Calculated properties

TaWIr6 (space group P4/mmm), neutral Ta-on-Ir antisite defect (site 1 of 2), 32-atom simulation cell; r2SCAN+SOC; mean density of states in a window of roughly ±0.4 eV centred on E_F: 0.440 states/eV per atom
SrGa6 (space group P4/mmm), neutral H interstitial, 28-atom simulation cell; hybrid DFT (HSE06); mean density of states in a window of roughly ±0.4 eV centred on E_F: 0.258 states/eV per atom
HfZr2AlC (space group Cmc21); HSE12s; mean density of states in a window of roughly ±0.4 eV centred on E_F: 0.490 states/eV per atom
YCu3P2 (space group P-1), neutral P vacancy (5-fold site), 24-atom simulation cell; hybrid DFT (HSE06); mean density of states in a window of roughly ±0.4 eV centred on E_F: 0.186 states/eV per atom
LaRhNiSnSb (space group P4/nmm), neutral Rh-on-Sb antisite defect, 30-atom simulation cell; hybrid DFT (HSE06); mean density of states in a window of roughly ±0.4 eV centred on E_F: 0.494 states/eV per atom
ordered Ta0.875Nb0.125C (space group P2/m); hybrid DFT (HSE06); mean density of states in a window of roughly ±0.4 eV centred on E_F: 0.265 states/eV per atom
RuAuZn2 (space group P4/mmm), neutral Zn-on-Au antisite defect, 32-atom simulation cell; optB88-vdW; mean density of states in a window of roughly ±0.4 eV centred on E_F: 0.399 states/eV per atom
Ti3Co3Ge2Si (space group P-62m); DFT (LDA); mean density of states in a window of roughly ±0.4 eV centred on E_F: 0.799 states/eV per atom; largest single-site spin moment (m_max): 0.000 μB
Fe5Co3B4 (space group Cm), Mn substituting for Fe (site 4 of 5), 1 in 15; r2SCAN+rVV10; mean density of states in a window of roughly ±0.4 eV centred on E_F: 0.531 states/eV per atom; spin polarization P close to the Fermi level: -50.11 %; net magnetic moment of the simulation cell (spin only): 47.73 μB; largest single-site spin moment (m_max): 2.739 μB
ordered Y2Fe2In0.5Ga0.5 (space group C2/m); HSEsol; mean density of states in a window of roughly ±0.4 eV centred on E_F: 0.500 states/eV per atom; mixing energy relative to Y2Fe2In and Y2Fe2Ga in the Cmmm structure: 8.245 meV/atom
Mg14GaSn (space group P4/mmm), neutral native Ga interstitial, 32-atom simulation cell; hybrid DFT (HSE06); mean density of states in a window of roughly ±0.4 eV centred on E_F: 0.339 states/eV per atom
δ1-molybdenum mononitride, Sc incorporated on the Mo sublattice, 5.56% Sc doping; r2SCAN+SOC; mean density of states in a window of roughly ±0.4 eV centred on E_F: 0.515 states/eV per atom